Simulation summary

## Cu_Al at the Σ5(310)[001] STGB in RuAl (CsCl structure), 1.18 solute atoms per nm²
r²SCAN results
shortest copper-aluminum distance: 2.39 angstrom
shortest copper-ruthenium distance: 2.59 angstrom
copper solute charge by Bader partitioning: -0.25 e
increase in normal expansion over the pure, solute-free grain boundary: -0.02 angstrom